{"compound": "aqueous-phase HSO3⁻", "system": "singlet, protonated at O; ligand, in any protonation state: sulfite", "method": "B3LYP-D4/C-PCM with no outer waters", "bond length r(O-H) at the H bearing the most positive charge [Å]": 0.974, "zero-point energy correction [kJ mol⁻¹]": 53.7}